CsZn4BiAs2 (space group #123) (+2% uniaxial strain along [001], other dimensions held) was studied in GGA-PBEsol, where its electronic DOS in a window of about ±0.2 eV centered on the Fermi energy equals 0.169 states/eV per atom, its ΔE vs. the undeformed cell equals 1.458 meV/atom and its uniaxial normal stress (compression negative) equals 0.896 GPa. Within r2SCAN meta-GGA, ZrCu2Ga (space group #123) is found to have an electronic DOS in a window of about ±0.2 eV centered on the Fermi energy of 0.793 states/eV per atom, a mean magnitude of the group velocity on the Fermi surface of 4.026 10⁵ m/s, a Drude ħω_p (rms average over x, y and z) of 5.117 eV, an intraband plasma energy for polarisation parallel to the basal plane of 4.194 eV, a free-carrier plasma energy in the c direction of 6.585 eV and a directionally averaged resistivity–mean free path product of 8.736 10⁻¹⁶ Ω m². MnAg2 (space group #129) was studied in HSE06 hybrid DFT (remark: not the ground state), where its electronic DOS in a window of about ±0.2 eV centered on the Fermi energy equals 0.343 states/eV per atom and its largest local magnetic moment (spin contribution) equals 4.447 μB. LaCuP (space group I41md) was studied in r2SCAN+SOC, where its electronic DOS in a window of about ±0.2 eV centered on the Fermi energy equals 0.628 states/eV per atom. Within r2SCAN meta-GGA, Mo3Co3Al2 (space group #155) (at 8 GPa) is found to have an electronic DOS in a window of about ±0.2 eV centered on the Fermi energy of 0.817 states/eV per atom. ReB2 (space group #166) (-0.8% biaxial strain in the (10-10) plane) was studied in DFT-LDA, where its electronic DOS in a window of about ±0.2 eV centered on the Fermi energy equals 0.277 states/eV per atom. Within GGA-PBEsol, Sc4S (space group R-3m) (at 1 GPa) is found to have an electronic DOS in a window of about ±0.2 eV centered on the Fermi energy of 1.301 states/eV per atom. Within TM, Sc2S (space group #164) is found to have an electronic DOS in a window of about ±0.2 eV centered on the Fermi energy of 1.018 states/eV per atom and a mean magnitude of the group velocity on the Fermi surface of 2.205 10⁵ m/s. HfTi2Te6 (space group #162) (-3% biaxial strain in the (0001) plane) was studied in r2SCAN+D3(BJ), where its electronic DOS in a window of about ±0.2 eV centered on the Fermi energy equals 0.411 states/eV per atom and its mean biaxial stress (tension positive) equals -2.796 GPa. Within GGA-PBEsol, SrMgAg2In2 (space group P-3m1) (+4.5% shear strain between [1-100] and [0001]) is found to have an electronic DOS in a window of about ±0.2 eV centered on the Fermi energy of 0.429 states/eV per atom, a ΔE vs. the undeformed cell of 2.623 meV/atom and a tangential stress of 0.801 GPa. Ga4PN2Sb (space group Pm) was studied in r2SCAN meta-GGA, where its electronic DOS in a window of about ±0.2 eV centered on the Fermi energy equals 0.121 states/eV per atom. V3Cu (space group #65) was studied in GGA-PBEsol, where its electronic DOS in a window of about ±0.2 eV centered on the Fermi energy equals 0.919 states/eV per atom, its mean magnitude of the group velocity on the Fermi surface equals 3.252 10⁵ m/s, its Drude ħω_p (rms average over x, y and z) equals 5.241 eV and its directionally averaged resistivity–mean free path product equals 7.398 10⁻¹⁶ Ω m².